Computed values

* amorphous SiO<sub>2</sub> surface with 4.1 OH groups per nm², band of the symmetric C-H stretch of CH3 bonded to Si (3 modes per cell) at the reacting site after the step O-H* + SiMe3Cl → O-SiMe3* + HCl, slab model with a cell area of 1.5 nm²: rev-vdW-DF2 (remark: not checked against measurements; one small patch, and a learned potential made the glass; the product may have lower forms) surface-normal component of the infrared intensity per cell 0.9 km/mol
* pristine Si(001)(2×1), band of the Si-Sn stretch of SnH3 bonded to Si (mixed with the motion of the slab's own bonds; one mode per cell) at the reacting site after the step SnH4(g) → SnH3* + H* (at the two atoms of one dimer (bare Si and bare Si)), slab model with a cell area of 2.4 nm²: DFT-PBEsol (remark: not checked against measurements; the product may have lower forms; less sure, as it couples to atoms that were held) surface-normal component of the infrared intensity per cell 0.5 km/mol